crystal, symmetry, case, functional, remark, result
the gas-phase dissociation TiCpMe3⁻ → TiCpMe2 + CH3⁻, -, -, ωB97M-V//ωB97X-D3(BJ), not checked against measurements, ΔE of dissociation at 0 K 3.02 eV
alpha-quartz SiO2, P3221, "Mg on Si's site next to a vacancy of O, charge -1, spin 1/2, about C1 symmetry, nucleus: O with 1 Si at 1.56 Å and 1 Mg at 1.84 Å, 3.38 Å from the atom with the most spin", r2SCAN on HSE06 geometries, in a test radical the isotropic part was over 25% off the all-electron value, a_iso(¹⁷O) -15.7 MHz; A_dip(¹⁷O) (A∥ = A_iso + 2A_dip) -3.37 MHz
reaction N2H4* → NH2NH* + H* on Ru(0001) precovered with 0.6 cymene per nm², -, "1.59 nm² cell, cymene: p-cymene", harmonic transition-state theory on optB88-vdW//rev-vdW-DF2, the same calculation in rev-vdW-DF2 missed its lab check on clean surfaces' barriers; any barrier to entering the layer is left out, "log10 γ (reaction probability per gas-phase collision with the surface, no blocking by the layer, 300 °C) 0.0"
single Ag adatom at a close-packed step on vicinal Mo(110), -, -, transition-state theory on PBEsol with r2SCAN+rVV10's prefactor, the same calculation in r2SCAN+rVV10 missed its lab check on barriers, step-down hop rate per path at 25 °C 15000 s⁻¹; step-down hop rate per path at 100 °C 540000 s⁻¹; step-down hop rate per path at 250 °C 3.2e+07 s⁻¹; step-down hop rate per path at 400 °C 3e+08 s⁻¹
Ge2H6 → GeH3 + GeH3 (gas phase), -, -, ωB97M-V//ωB97X-D3(BJ), not checked against measurements, bond dissociation energy at 0 K 2.90 eV
OH-terminated a-Al2O3 with 5.4 HCl/nm² adsorbed (rearranged structure), -, 1.11 nm² cell, HSE06//r2SCAN+rVV10, "a rebuilt layer, which a real surface needn't reach; one patch of a glass that a learned potential made", "energy of the highest occupied electronic state in the slab's upper half, with the vacuum level at zero -8.54 eV; lowest unoccupied state in the upper half of the slab, referenced to the vacuum level -2.34 eV"
bare (110)-oriented tungsten surface, -, "surface W atom (bonded to 10 W, and to N of the adsorbate; 0.1 Å above the adsorbate-free surface's top heavy atom; one of 2 alike) beside intact adsorbed N2H4, coverage 0.88 per nm²", r2SCAN ΔSCF on r2SCAN+rVV10 geometries, "its lab check passed, but had no case like this", W 4f7/2 core-level binding energy relative to E_F (calibrated against one experimental peak) 31.25 eV; XPS chemical shift of W 4f7/2 from the substrate component -0.14 eV; initial-state term of ΔE_B(W 4f7/2) relative to the substrate line 0.03 eV; ΔBE_final(W 4f7/2) vs. substrate peak -0.17 eV
hydroxylated monoclinic HfO2(-111) with terminal and bridging OH densities of 2.3 and 2.3 nm⁻² respectively, -, "band of the Hf-O stretch of OH bonded to Hf (mixed with the torsion of OH bonded to Hf; 3 modes per cell), 1.3 nm² cell", r2SCAN+rVV10, -, "avg. bond length (stretching bonds) 2.036 Å; k_∥ (Cartesian, interatomic, along the bond) 12.6 eV/Å²; relative contribution of the named vibration to the band 74 %"
cleavage of the BrF3–F bond in gas-phase BrF4, -, -, ωB97M-V//ωB97X-D3(BJ), not checked against measurements, bond dissociation energy at 0 K 1.07 eV
amorphous indium gallium zinc oxide with an atomic ratio of In:Ga:Zn = 4:1:1, -, "O atom (bonded to 4 In; 2.70 Å from the defect) at an O vacancy holding one H (charge +1; as H on metal; the missing O was bonded to 3 In and 1 Ga; nearest metals In at 2.2 Å, In at 2.2 Å, In at 2.3 Å, Ga at 2.4 Å and In at 3.1 Å)", r2SCAN, "not checked against measurements; a learned potential made the glass; without the cell's charged background, about 0.2 eV higher per unit of positive charge; with the core hole its sign may differ", initial-state O 1s core-level shift (CLS) from the mean O binding energy in the defect-free film 0.39 eV; defect-induced initial-state shift in the O 1s binding energy of the same atom 0.27 eV
the gas-phase dissociation InF2(OH)⁺ → InF(OH)⁺ + F, -, -, ωB97M-V//ωB97X-D3(BJ), not checked against measurements, ΔE of dissociation at 0 K 1.62 eV
zinc-blende Ge0.5Si0.5, -, "Er atom occupying a Si lattice site (ErSi), ordered model, charge -1, Er relaxed off the site, no free-carrier scattering, 1e20 defects/cm³", r2SCAN + T-matrix and Boltzmann transport, "this method missed its lab check on dopants that give free carriers; the real, disordered material conducts heat much less well; rough, as an atom is too loosely held to be harmonic", avg. phonon-defect relaxation rate 1/τ_def (f = 0.5 THz) 0.36 ns⁻¹; avg. phonon-defect relaxation rate 1/τ_def (f = 1 THz) 390 ns⁻¹; avg. phonon-defect relaxation rate 1/τ_def (f = 1.5 THz) 180 ns⁻¹; avg. phonon-defect relaxation rate 1/τ_def (f = 2 THz) 59 ns⁻¹; avg. phonon-defect relaxation rate 1/τ_def (f = 3 THz) 120 ns⁻¹; avg. phonon-defect relaxation rate 1/τ_def (f = 4 THz) 110 ns⁻¹
an isolated pair of neutral Se and Ag atoms, -, "lowest electronic state found, relative to the separate atoms", scalar-relativistic LDA, not checked against measurements, interaction potential at an internuclear distance of 0.3 Å 9723.8 eV; interaction potential at an internuclear distance of 0.35 Å 6528.6 eV; interaction potential at an internuclear distance of 0.4 Å 4608.1 eV; interaction potential at an internuclear distance of 0.45 Å 3275.9 eV; interaction potential at an internuclear distance of 0.5 Å 2331.0 eV; interaction potential at an internuclear distance of 0.6 Å 1275.1 eV
amorphous InGaZnO4 (cooled at 3 K/ps), -, "In atom (bonded to 6 O; 3.61 Å from the defect) at an O vacancy (charge +2; the missing O was bonded to 2 Ga and 2 Zn; nearest metals Ga at 2.1 Å, Zn at 2.2 Å, Zn at 2.3 Å, Ga at 2.3 Å and In at 3.4 Å)", r2SCAN, "not checked against measurements; a learned potential made the glass; without the cell's charged background, about 0.2 eV higher per unit of positive charge; with the core hole its sign may differ", initial-state In 1s core-level shift (CLS) from the mean In binding energy in the defect-free film 0.46 eV; defect-induced initial-state shift in the In 1s binding energy of the same atom 0.21 eV
the aqueous equilibrium [Zr(OH)4(H2O)2] + Cl⁻ + H⁺ ⇌ [ZrCl(OH)3(H2O)2] + H2O, -, -, ωB97M-V/SMD//B3LYP-D4 with 12 explicit outer waters plus a DLPNO-CCSD(T) correction found without them, "not checked against measurements, and ωB97M-V/SMD's mean absolute error on binding constants is 1.8 log units", decimal logarithm of the equilibrium constant K at 25 °C 4.1
"clean Si(001)-2×1, with its top layer of Ge", -, "reaction Bi (adatom) + Ge (top layer) → Bi (top layer) + Ge (adatom) (incorporation of an adatom), 2.36 nm² cell", r2SCAN+rVV10, -, "change in the cell's outward dipole (with Bi in the top layer, and the Ge atom that it displaced as an adatom nearby, from the slab with Bi as an adatom) -0.08 e Å"
amorphous indium gallium zinc oxide with an atomic ratio of In:Ga:Zn = 2:1:1, -, metal atom (of those within 4 Å) whose 1s level changes most at an O vacancy (charge +2), LAK ΔSCF on r2SCAN geometries, "not checked against measurements; a learned potential made the glass; without the cell's charged background, about 0.2 eV higher per unit of positive charge; some sites include a lasting rearrangement of the glass", "average In 3d chemical shift for indium bonded to 4 O (6 sites, relative to the mean indium binding energy in the defect-free film) 0.57 eV; average In 3d chemical shift for indium bonded to 5 O (5 sites, relative to the mean indium binding energy in the defect-free film) 0.46 eV"
gas-phase ion-pair dissociation e⁻ + ZrCl4(CO) → ZrCl3(CO)⁺ + Cl⁻ + e⁻, -, -, PBE0-D3(BJ)//ωB97X-D3(BJ), not checked against measurements, thermochemical onset at 0 K 8.18 eV
reaction Rh(acac)(cod)* + O* → Rh(cyclo[CCH2CH2CHCHCH2CH2CH])(acac)* + OH* on Rh(211), -, "acac: acetylacetonate, cod: 1,5-cyclooctadiene", harmonic transition-state theory on r2SCAN+rVV10//rev-vdW-DF2, the same calculation in rev-vdW-DF2 missed its lab check on barriers; the slab's lower magnetic state isn't used, log10 of the forward reaction rate per site in s⁻¹ at unit coverages and 200 °C 2.1; log10 of the forward reaction rate per site in s⁻¹ at unit coverages and 300 °C 4.1; log10 of the forward reaction rate per site in s⁻¹ at unit coverages and 400 °C 5.5; log10 of the backward rate constant in site⁻¹ s⁻¹ at 300 °C and unit coverages -8.2
the gas-phase reaction MoOCl4 + SiH3OH → MoO(OSiH3)Cl3 + HCl, -, "second reactant: a molecular model of a lone silanol, in its smallest model; surface modeled: silica", PBE0-D3(BJ)//ωB97X-D3(BJ), not checked against measurements, reaction enthalpy ΔH_r (298 K) -18.1 kJ/mol
gas-phase dissociative ionization e⁻ + Hf(OMe)4(AsH3) → Hf(OMe)3(AsH3)⁺ + OCH3 + 2 e⁻, -, -, ωB97M-V//ωB97X-D3(BJ), not checked against measurements, thermochemical onset at 0 K 9.58 eV
HF attack on a Si(OH)3-GeH3 cluster representing SiGe with Si–Ge bond rupture in aqueous medium, -, "3 further explicit waters, etchant at 1 mol/L, associative path", ωB97M-V/SMD//B3LYP-D4, this method missed its lab check, "Gibbs free energy of association of the separated reactants into the reactant complex at 25 °C 21.0 kJ/mol; free energy of TS1 with respect to the isolated reactants at 25 °C (Si–F formation with 2 H transfers) 53.2 kJ/mol; Gibbs free energy at 25 °C of adduct intermediate Int1 referenced to the infinitely separated reactants 38.4 kJ/mol; Gibbs free energy of TS2 (Si–Ge bond cleavage) relative to the separated reactants at 25 °C 53.5 kJ/mol; Gibbs free energy of the second intermediate (bond cleaved, new group on the central atom) relative to the separated reactants at 25 °C 31.5 kJ/mol; G(product complex) − G(separated reactants) at 25 °C -95.7 kJ/mol"
polar orthorhombic (Pca21) Hf0.5Zr0.5O2 with Fe on 6.25% of the cation sites and compensating vacancies on 1.56% of the O sites, -, "stress-free, one quasi-random Hf15Zr15Fe2O63 cell", HSE06, not checked against measurements, direction-averaged optical permittivity 4.57
gas-phase reaction Ru(chd)(CO)2 + SiH3NHSiH3 → RuH(N(SiH3)2)(chd)(CO)2, -, "second reactant: a molecular model of an imide bridge; surface modeled: silicon nitride; chd: 1,3-cyclohexadiene", transition-state theory with Eckart tunneling on PBE0-D3(BJ)//ωB97X-D3(BJ), "not checked against measurements; part of the path wasn't followed, so the barrier may be higher", log10(k_∞/cm³ molecule⁻¹ s⁻¹) at 100 °C -24.9; log10(k_∞/cm³ molecule⁻¹ s⁻¹) at 200 °C -23.1; log10(k_∞/cm³ molecule⁻¹ s⁻¹) at 300 °C -21.9; log10(k_∞/cm³ molecule⁻¹ s⁻¹) at 400 °C -21.0